First-principles data

| Compound | Theory | Remark | Result |
|---|---|---|---|
| P-4m2 CdZnTe2(100) [zincblende (110)] on Fd-3m Si(110) | r²SCAN+rVV10 with HSE06 band edges | - | ΔEv (CdZnTe₂ relative to Si) -0.514 eV; ΔEc (CdZnTe₂ relative to Si) -0.101 eV |
| MgAl₂Se₄(0001) on CdTe(110) | r²SCAN+rVV10 with HSE06 band edges | - | ΔEv (MgAl₂Se₄ relative to CdTe) 0.0360 eV; ΔEc (MgAl₂Se₄ relative to CdTe) 0.703 eV |
| Hg₀.₁₈₇₅Mg₀.₈₁₂₅S₀.₆₂₅Te₀.₃₇₅/Zn₀.₆₂₅Cd₀.₃₇₅Se₀.₀₆₂₅Te₀.₉₃₇₅, (001) orientation, at the in-plane lattice constant of ZnTe | HSE06 + SOC | - | ΔEc (Zn₀.₆₂₅Cd₀.₃₇₅Se₀.₀₆₂₅Te₀.₉₃₇₅ relative to Hg₀.₁₈₇₅Mg₀.₈₁₂₅S₀.₆₂₅Te₀.₃₇₅) 0.255 eV; ΔEv (Hg₀.₁₈₇₅Mg₀.₈₁₂₅S₀.₆₂₅Te₀.₃₇₅ relative to Zn₀.₆₂₅Cd₀.₃₇₅Se₀.₀₆₂₅Te₀.₉₃₇₅) -0.792 eV; computed Eg(Hg₀.₁₈₇₅Mg₀.₈₁₂₅S₀.₆₂₅Te₀.₃₇₅) 2.09 eV; computed Eg(Zn₀.₆₂₅Cd₀.₃₇₅Se₀.₀₆₂₅Te₀.₉₃₇₅) 1.56 eV |
| Au(001)/MoN(101̄0) | r²SCAN+rVV10 | - | work of interfacial separation per unit area 1.95 J/m²; adhesion work (no more than twice the surface energy of the metal) 1.95 J/m²; angle of contact 66.4 °; vertical distance across the interface 1.87 Å |
| Bi₂OS₂(001)/CaCl₂(010) interface | r²SCAN+rVV10 | - | interface separation energy 0.340 J/m²; shortest distance across the interface 3.01 Å; interface dipole (ID) -1.33 eV |
| Na(110)/YAlO₃(100) | r²SCAN+rVV10 | this method failed a lab check: a work of adhesion's change between two substrates | work of interfacial separation per unit area 0.710 J/m²; adhesion work (no more than twice the surface energy of the metal) 0.526 J/m²; angle of contact 0 ° |
| ScNi₂(100)/tetragonal HfO₂(001) interface | r²SCAN+rVV10 | - | shortest distance across the interface 1.99 Å; interface dipole (ID) -0.0604 eV |
| In₀.₅Ga₀.₅As₀.₃₁₂₅Sb₀.₆₈₇₅/AlGaSb (Al fraction 0.8125), (001) orientation, at the in-plane lattice constant of GaSb | HSE06 + SOC | - | ΔEc (Al₀.₈₁₂₅Ga₀.₁₈₇₅Sb relative to In₀.₅Ga₀.₅As₀.₃₁₂₅Sb₀.₆₈₇₅) 0.834 eV; ΔEv (In₀.₅Ga₀.₅As₀.₃₁₂₅Sb₀.₆₈₇₅ relative to Al₀.₈₁₂₅Ga₀.₁₈₇₅Sb) 0.302 eV; computed Eg(In₀.₅Ga₀.₅As₀.₃₁₂₅Sb₀.₆₈₇₅) 0.235 eV; computed Eg(Al₀.₈₁₂₅Ga₀.₁₈₇₅Sb) 1.37 eV |
| Ge(110) on CrSBr(001) | r²SCAN+rVV10 with HSE06 band edges | - | ΔEv (Ge relative to CrSBr) 1.51 eV; ΔEc (Ge relative to CrSBr) 0.451 eV |
| YbIn(111)/Cu(111) interface, lattice match 2 | r²SCAN+rVV10 | - | interface separation energy 2.51 J/m²; shortest distance across the interface 2.61 Å; contact potential across the interface -0.487 eV |
| NiSi₂(110)/TiN(100) interface | r²SCAN+rVV10 | - | interface separation energy 1.48 J/m²; shortest distance across the interface 2.69 Å; contact potential across the interface 1.86 eV |
| hexagonal C(0001)/SnSe(100) (Pnma) interface | r²SCAN+rVV10 | - | shortest distance across the interface 3.53 Å; interface dipole (ID) -0.317 eV |
| In2Se3-oct/SnS heterobilayer | HSE06 with r²SCAN's spin-orbit shift | unreliable, as it has next to no gap | computed Eg(SnS) 2.13 eV; computed Eg(In₂Se₃-oct) 1.50 eV |
| Ba₃W₂O₉(112̄0) on TiO₂(100) (P4₂/mnm) | r²SCAN+rVV10 with HSE06 band edges | - | ΔEv (Ba₃W₂O₉ relative to TiO₂) 0.631 eV; ΔEc (Ba₃W₂O₉ relative to TiO₂) 2.18 eV |
| orthorhombic SrBi₂Nb₂O₉ | DFT (r2SCAN) | - | MCIA on GaN(0001) (mismatch ≤ 2%) 70 Å²; strain ε at the optimal simple lattice match with GaN(0001) 13.9 % |
| Fd-3m Lu2Ti2O7(100) on Fm-3m KI(100) | r²SCAN+rVV10 with HSE06 band edges | - | ΔEv (Lu₂Ti₂O₇ relative to KI) -0.482 eV; ΔEc (Lu₂Ti₂O₇ relative to KI) -0.921 eV |
| HoNiSb(110)/CuCl(110) interface | r²SCAN+rVV10 | - | interface separation energy 1.35 J/m²; shortest distance across the interface 2.31 Å; interface dipole (ID) -0.860 eV |
| TaO₂(100) contact to Ba₂ZnO₃(001), lattice match 2 | r²SCAN+rVV10 with HSE06 band edges | this method failed a lab check: a barrier's change between two metals on one substrate | n-type SBH 1.06 eV; p-type SBH 3.41 eV |
| Bi(0001)/CaF₂(111) | r²SCAN+rVV10 | - | vertical distance across the interface 3.28 Å |
| Li₃NbO₄(100) on orthorhombic BaTiO₃(100) | r²SCAN+rVV10 with HSE06 band edges | - | ΔEv (Li₃NbO₄ relative to BaTiO₃) -0.181 eV; ΔEc (Li₃NbO₄ relative to BaTiO₃) 1.79 eV |
| MgAl₂Se₄(0001)/WSe₂(0001) interface, lattice match 2 | r²SCAN+rVV10 | - | interface separation energy 0.257 J/m²; shortest distance across the interface 3.63 Å; interface dipole (ID) -0.0752 eV |
| GaSb/InAlSb (In fraction 0.5625), (001) orientation, at the in-plane lattice constant of InAs₀.₅Sb₀.₅ | HSE06 + SOC | - | ΔEc (In₀.₅₆₂₅Al₀.₄₃₇₅Sb relative to GaSb) 0.473 eV; ΔEv (GaSb relative to In₀.₅₆₂₅Al₀.₄₃₇₅Sb) 0.291 eV; computed Eg(GaSb) 0.142 eV; computed Eg(In₀.₅₆₂₅Al₀.₄₃₇₅Sb) 0.906 eV |
| CaFI on ZrSSe | HSE06 with r²SCAN's spin-orbit shift | - | computed Eg(ZrSSe) 1.38 eV; computed Eg(CaFI) 5.25 eV |
| monoclinic La₂SiO₅ | DFT (r2SCAN) | - | V/N 14.7 Å³ per atom |